Simulation summary

Task: estimate the r2SCAN+D3(BJ) result for Ga2S2Te (I41md) (+3.6% biaxial strain in the (001) plane, other dimensions held) (remark: doubtful).
Answer: mean electron effective mass 0.51 m_e

Q: What does LDA give for Cs3AgO (P6_3/mmc, #194)?
A: The mean electron effective mass is 0.57 m_e.

Task: estimate the optB88-vdW result for HfSn3O8 (I-42m, #121) (under 5 GPa pressure).
Answer: mean electron effective mass 0.24 m_e

Q: What does PBEsol give for InGaAl2P4 (Cm, #8) (-4.5% biaxial (001) strain at constant perpendicular cell length)?
A: The mean electron effective mass is 0.32 m_e.

Task: estimate the PBEsol result for BaSrZr2O6 (Amm2).
Answer: mean electron effective mass 0.54 m_e

Q: What does PBE give for ScYO3 (P6_3/mmc, #194) (under 6 GPa pressure) (remark: doubtful)?
A: The mean electron effective mass is 0.54 m_e.

Task: estimate the LDA result for PbMg2I6 (R3m) (-2.4% uniaxial strain along [0001], other dimensions held).
Answer: mean electron effective mass 0.46 m_e

Task: estimate the PBE result for LaAlTa2Se8 (C2, #5) (remark: doubtful: the gap is so narrow that the bands may be inverted).
Answer: mean electron effective mass 0.89 m_e

Task: estimate the r2SCAN result for anatase-type zirconium oxide.
Answer: mean electron effective mass 0.66 m_e

Q: What does PBEsol give for Ba2CaAs2 (Cmc21) (+2.4% biaxial strain in the (001) plane)?
A: The mean electron effective mass is 0.37 m_e.

Q: What does r2SCAN+rVV10 give for MnO2 (P42nm) (at 8 GPa)?
A: The mean electron effective mass is 1.18 m_e.

Task: estimate the PBE result for CsRbFCl (P4mm, #99).
Answer: mean electron effective mass 0.47 m_e